At the r2SCAN+rVV10 level, Fe2BaAs2 [I4/mmm] shows a density of 6.27 g/cm3, a decomposition energy ΔE_d (compound minus competing phases) of -88 meV atom⁻¹ and an atomization energy per atom of 4.33 eV/atom.
At the r²SCAN level, SnPbCs2 [C2/c] shows a density of 4.88 g/cm3 and a decomposition energy ΔE_d (compound minus competing phases) of 11 meV atom⁻¹.
At the r2SCAN+U level, CoNa2GeO4 [Pmn2_1] shows a density of 3.77 g/cm3 and a decomposition energy ΔE_d (compound minus competing phases) of 28 meV atom⁻¹.
At the r2SCAN+rVV10 level, Cu3O10Cl2 [R-3m] shows a density of 3.57 g/cm3, a decomposition energy ΔE_d (compound minus competing phases) of 233 meV atom⁻¹ and an atomization energy per atom of 3.08 eV/atom.
According to r²SCAN, Au9Y [C2/m] has a density of 16.78 g/cm3, a decomposition energy ΔE_d (compound minus competing phases) of 25 meV atom⁻¹, an atomization energy per atom of 3.78 eV/atom and an electronic density of states at the Fermi level N(E_F) of 0.30 per eV per atom.
According to r²SCAN, Ti3Mg2N5 [I4_1/a] has a density of 4.54 g/cm3, a decomposition energy ΔE_d (compound minus competing phases) of 17 meV atom⁻¹, an atomization energy per atom of 5.77 eV/atom and an electronic density of states at the Fermi level N(E_F) of 0.22 per eV per atom.
At the r²SCAN level, Na2Ni3P2O10H2 [C2/m] shows a density of 3.85 g/cm3, a decomposition energy ΔE_d (compound minus competing phases) of -16 meV atom⁻¹ and an atomization energy per atom of 4.80 eV/atom.
At the PBE level, Li2W3O10 [C2] shows a density of 2.56 g/cm3, a decomposition energy ΔE_d (compound minus competing phases) of 95 meV atom⁻¹ and an atomization energy per atom of 6.10 eV/atom.
According to r2SCAN+rVV10, NbKCl6 [F-43m] has a density of 2.46 g/cm3 and an atomization energy per atom of 3.72 eV/atom.
According to PBE, CoCu2SiS4 [I-42m] has a density of 4.00 g/cm3, a decomposition energy ΔE_d (compound minus competing phases) of 65 meV atom⁻¹, an atomization energy per atom of 4.01 eV/atom and an electronic density of states at the Fermi level N(E_F) of 0.10 per eV per atom. Experiment gives it a density of 3.9764 g/cm³ (tetragonal, calculated from X-ray cell).
According to r²SCAN, Nb2CrMgO6 [R3] has a density of 5.50 g/cm3 and an atomization energy per atom of 6.09 eV/atom.
At the PBE level, Tl2BaSiS4 [I-42m] shows a density of 5.20 g/cm3, a decomposition energy ΔE_d (compound minus competing phases) of 77 meV atom⁻¹ and an atomization energy per atom of 3.79 eV/atom.
According to r2SCAN+rVV10, BaMgBiI [P-3m1] has a density of 5.18 g/cm3 and an atomization energy per atom of 3.24 eV/atom.
At the r²SCAN level, NbGdB4 [P6/mmm] shows a density of 7.70 g/cm3, an atomization energy per atom of 6.62 eV/atom and an electronic density of states at the Fermi level N(E_F) of 0.15 per eV per atom.
According to PBE, LaMnGe3 [P63/mmc] has a density of 7.07 g/cm3, a decomposition energy ΔE_d (compound minus competing phases) of 13 meV atom⁻¹, an atomization energy per atom of 4.32 eV/atom and an electronic density of states at the Fermi level N(E_F) of 0.52 per eV per atom.
According to r²SCAN, BaPdIn2 [Cmcm] has a density of 7.19 g/cm3, an atomization energy per atom of 3.42 eV/atom and an electronic density of states at the Fermi level N(E_F) of 0.43 per eV per atom.